Simulation summary

a single Bi adatom on the Au(100) surface was studied in r²SCAN+rVV10, where its distance to the closest Au atom at the transition state for the easiest surface hop equals 2.63 Å, its height above the topmost atom of the clean surface at the saddle point of the lowest-barrier hop equals 2.02 Å, its Bader charge at the transition state for the most favourable hop equals 0.54 e and its size of the adatom's Hirshfeld spin moment at the activated state of the easiest hop equals 0.00 μ_B.